In₂Ge₂S₃ [P3m1, #156] by r²SCAN+rVV10 => atomic volume 24 Å³/atom